Computed values

Q: What does PBEsol on HSE06 geometries give for F on O's site next to interstitial H in α-quartz GeO2 [P3121] (charge +1, spin 1/2, about C1 symmetry, nucleus: F with 1 Ge at 1.72 Å, part of the defect, 3.08 Å from the atom with the most spin) (remark: this charge is never the stable one; in a test radical the isotropic part was over 25% off the all-electron value)?
A: The ¹⁹F isotropic hyperfine interaction A_iso is 12.2 MHz and the anisotropic ¹⁹F hyperfine constant b (A∥ = a + 2b) is 1.29 MHz.

Q: What does HSE06 give for a Ga–F defect pair (Ga_{Zr}–F_{O}) in monoclinic ZrO2 (charge +1, spin 1/2, on the O site with 3 Zr at a mean 2.09 Å, about C1 symmetry, nucleus: F with 2 Zr at 2.10 to 2.12 Å and 1 Ga at 2.40 Å, part of the defect, 2.78 Å from the atom with the most spin) (remark: a lower, rearranged state exists; in a test radical the isotropic part was over 25% off the all-electron value)?
A: The ¹⁹F isotropic hyperfine interaction A_iso is -3.18 MHz and the anisotropic ¹⁹F hyperfine constant b (A∥ = a + 2b) is 4.19 MHz.

Task: estimate the HSE06 result for a Sc–F defect pair (Sc_{Si}–F_{C}) in 4H-SiC (4H polytype, charge +1, spin 1/2, on the hexagonal site of C and the quasi-cubic site of Si, about Cs symmetry, nucleus: F with 2 Si at 1.88 to 1.89 Å and 1 Sc at 2.12 Å, part of the defect, 2.66 Å from the atom with the most spin) (remark: in a test radical the isotropic part was over 25% off the all-electron value).
Answer: ¹⁹F isotropic hyperfine interaction A_iso 819 MHz and anisotropic ¹⁹F hyperfine constant b (A∥ = a + 2b) 80.2 MHz

Task: estimate the PBEsol on HSE06 geometries result for a F–F defect pair (F_{O}–F_{O}) in rutile TiO2 (charge +1, spin 1/2, about C1 symmetry, nucleus: F with 3 Ti at 2.12 to 2.14 Å, part of the defect, 6.78 Å from the atom with the most spin) (remark: this charge is never the stable one; in a test radical the isotropic part was over 25% off the all-electron value).
Answer: ¹⁹F isotropic hyperfine interaction A_iso -0.30 MHz and anisotropic ¹⁹F hyperfine constant b (A∥ = a + 2b) 0.12 MHz

Task: estimate the r2SCAN on HSE06 geometries result for a Fe–F defect pair (Fe_{Ga}–F_{O}) in beta-Ga2O3 (charge 0, spin 2, on the O site with 3 Ga at a mean 1.91 Å and the Ga site with 6 O at a mean 2.00 Å, about C1 symmetry, nucleus: F with 2 Ga at 1.90 to 2.13 Å and 1 Fe at 2.26 Å, part of the defect, 2.26 Å from the atom with the most spin) (remark: in a test radical the isotropic part was over 25% off the all-electron value).
Answer: ¹⁹F isotropic hyperfine interaction A_iso 70.4 MHz and anisotropic ¹⁹F hyperfine constant b (A∥ = a + 2b) 13.3 MHz

Task: estimate the r2SCAN on HSE06 geometries result for a Zn–F defect pair (Zn_{Al}–F_{O}) in alpha-Al2O3 (charge +1, spin 1/2, about C1 symmetry, nucleus: F with 2 Al at 1.89 to 1.96 Å, part of the defect, 2.72 Å from the atom with the most spin) (remark: in a test radical the isotropic part was over 25% off the all-electron value).
Answer: ¹⁹F isotropic hyperfine interaction A_iso -17.2 MHz and anisotropic ¹⁹F hyperfine constant b (A∥ = a + 2b) 1.30 MHz

Task: estimate the PBEsol on HSE06 geometries result for a La–F defect pair (La_{Hf}–F_{O}) in ordered Hf0.5Zr0.5O2 [Pc] (polar orthorhombic phase, Hf and Zr in alternate (001) planes, charge +1, spin 1/2, on the O site with 1 Hf and 2 Zr at a mean 2.11 Å, about C1 symmetry, nucleus: F with 2 Zr at 2.12 to 2.21 Å and 1 La at 2.45 Å, part of the defect, 3.41 Å from the atom with the most spin) (remark: a lower, rearranged state exists; in a test radical the isotropic part was over 25% off the all-electron value).
Answer: ¹⁹F isotropic hyperfine interaction A_iso 0.77 MHz and anisotropic ¹⁹F hyperfine constant b (A∥ = a + 2b) 1.24 MHz

Q: What does HSE06 give for a F–B defect pair (F_{O}–B_{Si}) in tetragonal HfSiO4 [I41/amd] (charge -1, spin 1/2, about Cs symmetry, nucleus: F with 2 Hf at 2.06 to 2.18 Å, part of the defect, 2.64 Å from the atom with the most spin) (remark: this charge is never the stable one; in a test radical the isotropic part was over 25% off the all-electron value)?
A: The ¹⁹F isotropic hyperfine interaction A_iso is -2.28 MHz and the anisotropic ¹⁹F hyperfine constant b (A∥ = a + 2b) is 1.57 MHz.

Q: What does DD-PBE0 on HSE06 geometries give for a F–Mo defect pair (F_{i}–Mo_{In}) in bixbyite In2O3 [Ia-3] (charge +1, spin 1/2, on the In site with 6 O at a mean 2.19 Å, about C1 symmetry, nucleus: F with 1 Mo at 2.07 Å, 2 In at 2.21 to 2.37 Å and 2 O at 2.30 to 2.36 Å, part of the defect, 2.07 Å from the atom with the most spin)?
A: The ¹⁹F isotropic hyperfine interaction A_iso is 8.12 MHz, the anisotropic ¹⁹F hyperfine constant b (A∥ = a + 2b) is 21.6 MHz and the spin density integrated over the atom's Voronoi cell is 0.019 electrons.

Task: estimate the PBEsol on HSE06 geometries result for F on O's site next to interstitial H in ZrSiO4 [I41/amd] (charge +1, spin 1/2, about C1 symmetry, nucleus: F with 1 Si at 1.66 Å and 2 Zr at 2.35 to 2.54 Å, part of the defect, 2.35 Å from the atom with the most spin) (remark: this charge is never the stable one; in a test radical the isotropic part was over 25% off the all-electron value).
Answer: ¹⁹F isotropic hyperfine interaction A_iso 101 MHz and anisotropic ¹⁹F hyperfine constant b (A∥ = a + 2b) 11.9 MHz

Task: estimate the PBEsol on HSE06 geometries result for F on O's site next to a vacancy of Mg in MgO [Fm-3m] (charge +2, spin 3/2, about C2v symmetry, nucleus: F with 5 Mg at 2.09 to 2.18 Å, part of the defect, 3.05 Å from the atom with the most spin) (remark: HSE06, which gave the structure, may spread the hole too far; in a test radical the isotropic part was over 25% off the all-electron value).
Answer: ¹⁹F isotropic hyperfine interaction A_iso -3.52 MHz and anisotropic ¹⁹F hyperfine constant b (A∥ = a + 2b) -0.99 MHz